compound  symmetry  functional  bulk modulus [GPa]
Al4PAs2Sb  Pmm2  DFT (PBEsol)  70